[r2SCAN ΔSCF on r2SCAN+rVV10 geometries] hydroxylated (0001) slab of hexagonal La2O3 (OH coverage: 10.0 nm⁻²), surface O atom (bonded to 3 La, and to Al of the adsorbate; 0.3 Å below the adsorbate-free surface's top heavy atom) beside the adsorbed product of the step O-AlCl2* + H2O → O-AlCl(OH)* + HCl (earlier: AlCl3 monomer binds at O-H and loses Cl as HCl), coverage = 0.83/nm2 (remark: its lab check passed, but had no case like this; one of several forms of this termination; the surface is metastable, as it has a lower form; the substrate's O line converged slowly; the product may have lower forms): O 1s BE shift from the substrate line (initial-state part only) = 0.01 eV
[r2SCAN ΔSCF on r2SCAN+rVV10 geometries] (101)-oriented α-cristobalite SiO2 with a single-silanol surface concentration of 4.9 × 10¹⁴ cm⁻², O atom (in C3H9O4Si; bonded to 2 O) of the adsorbed product of the step O-SiHMe(OEt)* + O3 → O-SiMe(OEt)(OOOH)* (earlier: SiHMe(OEt)2 binds at O-H and loses OEt as EtOH), coverage = 0.61/nm2 (remark: not checked against measurements; the product may have lower forms): initial-state part of the O 1s shift (relative to O bonded to 2 O in gaseous O3) = -4.18 eV
[r2SCAN ΔSCF on r2SCAN+rVV10 geometries] Si3N4(0001) (β phase, NH2: 6.0 nm⁻², NH: 6.0 nm⁻²), O atom (in C3NiO3; bonded to C; one of 3 alike) of the adsorbed product of the step Ni(CO)4 → Ni(CO)3* + CO, coverage = 0.67/nm2 (remark: not checked against measurements; the product may have lower forms): initial-state term of ΔE_B(O 1s) relative to O attached to C in Ni(CO)4 gas = -1.64 eV
[r2SCAN ΔSCF on r2SCAN+rVV10 geometries] clean α-Al2O3(0001), O atom (bonded to W, and to Al of the surface) of intact adsorbed WOCl4, coverage = 0.73/nm2 (remark: not checked against measurements; partly dissociated, with a bond stretched by over 18%; at best metastable, as a reacted form is lower; a bond of the surface opens): initial-state term of ΔE_B(O 1s) relative to O attached to W in WOCl4 gas = -0.36 eV